Computed values

According to r2SCAN+SOC, TaVGe in Imma has a volume of 15.0 A^3/atom. According to DFT (PBEsol), InPtTi6 in Pm-3, cubic has a volume of 16.3 A^3/atom. At the GFN1-xTB (tight binding) level, SnSi5C6 in C222 shows a directionally averaged hole effective mass (harmonic mean) of 0.799 m_0, an arithmetic mean of the Voigt and Reuss shear moduli of 122.7 GPa, a Young's modulus (Voigt–Reuss–Hill average) of 304.4 GPa, a Poisson's ratio (Hill) of 0.240 and a calculated Vickers hardness (empirical relation) of 18.53 GPa. According to DFT (LDA), CaScAu2Pb2 in P-3m1 (remark: doubtful: it relaxed to a cell whose proportions differ from the given one's by over 8%) has a mean density of states in a window of roughly ±0.2 eV centred on EF of 0.551 states/eV per atom. At the vdW-DF2 level, Ag2BaSe2 in P-3m1, trigonal shows a calculated energy gap of 0.46 eV. According to HSEsol, Hf2Al3YN4 in Cm, monoclinic has a mean density of states in a window of roughly ±0.4 eV centred on EF of 0.252 states/eV per atom. According to DFT (LDA), Au in Fm-3m, cubic (+1.5% strain applied along the [111] axis) has a ρ0λ within the basal plane of 8.481 10⁻¹⁶ Ω m² and a ρλ along the c-axis of 8.598 10⁻¹⁶ Ω m². At the PET-MAD-S 1.6 (machine-learned potential) level, Sn3Se4 in Pbam, orthorhombic (remark: doubtful: it relaxed to a cell whose proportions differ from the given one's by over 8%) shows a volume of 30.3 A^3/atom. At the vdW-DF2 level, Au3Cu2Ca in P6/mmm, hexagonal shows a ΔHf of -0.37 eV atom⁻¹. At the DFT (r2SCAN) level, ZnNiPtCd in I-4m2, tetragonal shows a ΔHf of -0.25 eV atom⁻¹. According to optB88-vdW, AlInZnZr in Pmmm, orthorhombic has a ΔHf of -0.34 eV atom⁻¹. At the DFT (r2SCAN) level, γ-H2CdO2 ((001) biaxial strain, ε = +3%) shows a static dielectric constant of 7.4. According to DFT (r2SCAN), AlAgZr in I4mm, tetragonal has a unit cell dimension a of 3.061 angstrom, a cell length c of 11.65 angstrom, a density ρ of 6.878 g/cm3 and an average nearest-neighbor distance ⟨dNN⟩ of 2.792 angstrom. At the HISS level, TiNbC in R-3m shows a volume of 13.4 A^3/atom. According to DFT (r2SCAN), Ga4InN2As3 in R3m, rhombohedral (under 3 GPa pressure) has a unit cell dimension a of 3.696 angstrom, a cell length c of 46.44 angstrom, a density ρ of 5.863 g/cm3, an average nearest-neighbor distance ⟨dNN⟩ of 2.199 angstrom, a minimum first-shell distance around As of 2.331 angstrom and a maximum first-shell bond length around arsenic of 2.522 angstrom. At the rigid-ion Morse (force field) level, TiBaLi2O4 in I-42m, tetragonal shows a volume of 13.4 A^3/atom.